Calculated properties

compound; symmetry; case; theory; remark; result
interstitial V in amorphous Ti38B25N37; -; initially placed in the largest voids and relaxed, averaged over sites; PBEsol on r2SCAN geometries; "not checked against measurements; a learned potential made the glass; the glass settled further at some sites"; solution energy relative to bulk V -0.99 eV
hexagonal Pd2Si; P-62m; aluminum interstitial; RPBE on r2SCAN geometries; not checked against measurements; solution energy of Al relative to bulk Al -0.74 eV
interstitial Ni in amorphous As2Se3; -; net charge +1, Fermi energy at midgap, cell average over ground-state sites; r2SCAN+rVV10 on r2SCAN geometries; "not checked against measurements; a learned potential made the glass; the guest binds to a flaw of the glass in some cells"; "solution energy relative to bulk Ni 0.10 eV; incorporation energy relative to an isolated Ni atom -4.75 eV"
interstitial Ir in amorphous Sc2O3; -; net charge +2, Fermi energy at midgap, cell average over ground-state sites; HSE06 on r2SCAN geometries; "not checked against measurements; a learned potential made the glass"; incorporation energy relative to an isolated Ir atom -3.71 eV
cubic CHf; Fm-3m; titanium-for-hafnium substitution, element-rich limits at μi = μi(pure element) or where a vacancy formation energy reaches zero, other compounds neglected; optB86b-vdW on r2SCAN geometries; not checked against measurements; "solution energy of Ti under Hf-rich conditions, relative to bulk Ti -0.12 eV; solution energy of Ti under C-rich conditions, relative to bulk Ti -1.54 eV"
a-Hf2Si2O5N2; -; one H2 molecule, lowest-energy site in one cell, centered 2.54 Å from the nearest atom of the pristine glass, shortest contact H–N 2.41 Å; rev-vdW-DF2 on r2SCAN+rVV10 geometries; "not checked against measurements; a learned potential made the glass"; incorporation energy relative to the isolated gas species (negative if bound) -0.05 eV
cubic AlMo3; Pm-3n; zinc-for-molybdenum substitution; r2SCAN; not checked against measurements; Zn impurity formation energy, referenced to bulk Zn and bulk Mo 1.64 eV
interstitial Zn in amorphous Ta50C25N25; -; initially placed in the largest voids and relaxed, averaged over sites; r2SCAN; "not checked against measurements; a learned potential made the glass"; solution energy relative to bulk Zn 1.00 eV
interstitial Co atom in organosilicate glass (SiCOH) with 25% CH2 bridges; -; net charge +1, Fermi energy at midgap, cell average over ground-state sites; PBEsol on r2SCAN geometries; "not checked against measurements; the glass is a bond-switching model"; "solution energy relative to bulk Co 3.92 eV; incorporation energy relative to an isolated Co atom -1.90 eV"
tetragonal N3Nb4; I4/mmm; zirconium-for-niobium substitution, energetically preferred site among the inequivalent ones; RPBE on r2SCAN geometries; not checked against measurements; Zr impurity formation energy, referenced to bulk Zr and bulk Nb -1.05 eV
orthorhombic Si2Zr; Cmcm; palladium-for-zirconium substitution; RPBE on r2SCAN geometries; not checked against measurements; Pd impurity formation energy, referenced to bulk Pd and bulk Zr 2.41 eV
cubic CTa; Fm-3m; scandium-for-tantalum substitution, element-rich limits at μi = μi(pure element) or where a vacancy formation energy reaches zero, other compounds neglected; PBEsol on r2SCAN geometries; not checked against measurements; "solution energy of Sc under Ta-rich conditions, relative to bulk Sc -1.91 eV; solution energy of Sc under C-rich conditions, relative to bulk Sc -2.34 eV"